DFT results

We ran r²SCAN+rVV10 on AgAsS2 (space group Cc) and found that its calculated E_g is 0.50 eV. In the lab, AgAsS2 (phase not stated) shows a band gap of 1.95 eV.
We ran DFT-HSE06 on Gd3Y5O12 (space group P1) and found that its calculated E_g is 5.40 eV.
We ran DFT-HSE06 on YInO2F2 (space group P21) and found that its calculated E_g is 4.21 eV.
When K2CdSiSe4 (space group Pca21, no. 29) is calculated with DFT-HSE06, the calculated E_g is 3.02 eV.